First-principles data

a-SiO2 with 4.1 OH/nm², reaction O-H* + SiH3(NSi2H6) → O-SiH3* + disilazane (first ligand exchange), 1.45 nm² cell | r2SCAN+rVV10 (remark: one patch of a glass that a learned potential made) | lower limit of the transition-state imaginary frequency 184 cm-1